We ran ωB97M-V/SMD//B3LYP-D4 with no outer waters on aqueous [Fe(C2H4NO2)(OH)(H2O)3] (octahedral, quintet, ligand bound by 1 amine N and 1 carboxyl O; ligand, in any protonation state: glycinate) and found that its WBI(Fe–O_carboxyl) is 0.18, its WBI(Fe–N_amine) is 0.18, its Fe-OH bond order (Wiberg) is 0.35, its minimum iron–water Wiberg bond index is 0.11 and its maximum iron–water bond order (Wiberg) is 0.12.